Simulation summary

Q: What does DD-r2SCAN give for interstitial Co in alpha-Al2O3 (R-3c) (net spin 2 μB at charge +3 and 3 μB at charge +2, in a metastable form at charge +3) (remark: a lower electronic state was found; from an extrapolated curve; such barriers missed their lab check, and real ones can be far lower)?
A: The classical hole trapping barrier from configuration-coordinate potential energy curves, defect charge +2 before capture is 0.00 eV.

Q: What does HSE06 on r2SCAN geometries give for the 96 O atoms in amorphous InGaZnO4 of low density (5.24 g/cm³) (defect-free, quenched sample 1) (remark: such values missed their lab check; a learned potential made the glass)?
A: The mean absolute ¹⁷O quadrupolar coupling constant C_Q over all sites is 4.34 MHz, the mean oxygen-17 quadrupolar coupling magnitude C_Q for the 67 atoms with 3 metal nearest neighbours is 5.02 MHz and the mean oxygen-17 quadrupolar coupling magnitude C_Q for the 29 atoms with 4 metal nearest neighbours is 2.78 MHz.

Q: What does HSE06 + transition-state theory with r2SCAN prefactors give for V_O defect in amorphous In-Ga-Zn oxide, In/Ga/Zn = 1/4/1 (174-atom model no. 1) (remark: a learned potential made the glass; not checked against measurements; corrected for the glass's own relaxation; a lower path may be missing)?
A: The log₁₀(D / cm² s⁻¹) at 100 °C for EF = E_CBM, including trapping at q = 0 is -33.2, the log₁₀(D / cm² s⁻¹) at 200 °C for EF = E_CBM, including trapping at q = 0 is -26.8, the log₁₀(D / cm² s⁻¹) at 300 °C for EF = E_CBM, including trapping at q = 0 is -22.6 and the log₁₀(D / cm² s⁻¹) at 400 °C for EF = E_CBM, including trapping at q = 0 is -19.7.

Q: What does B3LYP-D4/C-PCM with no outer waters give for [HfF(OH)2(H2O)4]+ in aqueous media (heptacoordinate PBP geometry, S = 0)?
A: The O–H bond length for the most positively charged H is 0.971 Å, the vibrational ZPE is 325.2 kJ/mol and the hafnium coordination number (CN) is 7.

Q: What does r2SCAN meta-GGA give for the Σ9 (771)/(-5-57)[1-10] asymmetric tilt grain boundary in diamond-cubic Ge (remark: a lower structure may exist)?
A: The shortest distance between two germanium atoms is 2.40 Å.

Q: What does PBE0-D3(BJ) give for the gas-phase reaction SePhCl → SeCl + Ph (remark: not checked against measurements)?
A: The enthalpy of bond dissociation at 298 K is 300.4 kJ/mol and the ΔS_rxn at 298 K and 1 bar is 159 J/(mol K).

Q: What does r2SCAN meta-GGA give for Cl on C's site next to Si on C's site in 4H-SiC (P63mc) (4H polytype, charge +3, C1 symmetry, local vibrational mode: the 2nd highest of 2, in a phonon gap)?
A: The KE(defect Si)/KE(mode) is 0.45, the mode KE fraction on Si at 2.14 Å from the defect Si (maximum over 2 such atoms) is 0.24, the fractional contribution to the mode kinetic energy from the lesser contributor of 2 silicon atoms 2.14 Å from the defect's silicon is 0.12 and the angle of the mode eigenvector to the crystallographic c axis at the defect's silicon atom is 49 degrees.

Q: What does r2SCAN-D4//ωB97X-D3(BJ) give for the reaction MoF5(NH2)(g) + e⁻ → MoF5(g) + NH2⁺(g) + 2e⁻ (remark: not checked against measurements)?
A: The reaction threshold energy from thermochemistry at 0 K is 13.50 eV.

Q: What does r2SCAN+rVV10 give for methoxo(methyl)bis(methylcyclopentadienyl)hafnium adsorbed on a full inhibitor layer of trimethoxy(propyl)silane (bound by Si(nPr)(OMe)3 + H* → SiC5H13O2* + CH4O; 2.5 per nm²), less one molecule per cell, on amorphous HfO2 surface with an OH density of 6.7 nm⁻² (slab cell with a surface area of 1.19 nm²) (remark: one patch of a glass that a learned potential made)?
A: The minimum H(molecule)–O(surface) distance is 2.34 Å, the vertical position of the precursor's Hf atom relative to the topmost non-hydrogen atom of the unperturbed layer, positive above is 0.6 Å and the total Bader charge of the adsorbed molecule is 0.00 e.

Q: What does HSE06 on r2SCAN geometries give for InAs (space group F-43m) doped with 6.6×10²⁰ cm⁻³ Te occupying 3.7% of the As sublattice (non-SOC calculation, ordered array of charge-neutral dopants, undoped r2SCAN+rVV10 cell parameters) (remark: not checked against measurements)?
A: The shift of the valence band maximum on doping, referenced to the host atomic cores is -0.062 eV, the unfolded spectral weight of the valence band maximum is 99 %, the Te share of the VB edge is 2.8 %, the doping-induced conduction band edge shift (aligned at the host cores) is -0.050 eV, the spectral weight retained by the conduction band edge is 99 % and the tellurium character of the conduction band edge is 1.1 %.

Q: What does a collision-limit estimate on ωB97M(2)//PBE0-D3(BJ) with Lindemann falloff give for the gas-phase reaction SiBr3N(CH3)2 → SiBr3NCH3 + CH3 (remark: not checked against measurements)?
A: The log10 of the upper limit to the rate constant in s⁻¹ at 300 °C in 100 Pa of N2 is -14.2.

Task: estimate the HSE06 (partly with r2SCAN force constants) + T-matrix and Boltzmann transport result for substitutional tungsten on the boron site in cubic BN (+1 charge state with 2 unpaired e⁻, excluding scattering by free carriers) (remark: the same calculation in r2SCAN missed its lab check on dopants that give free carriers; the defect's scattering is probably a little low; leaves out scattering by the defect's spin or reorientation; from a small supercell, whose images affect the defect strongly).
Answer: defect density threshold for 10% suppression of κph at room temperature 2.6e+18 per cm³ and defect density threshold for 50% suppression of κph at room temperature 4.3e+19 per cm³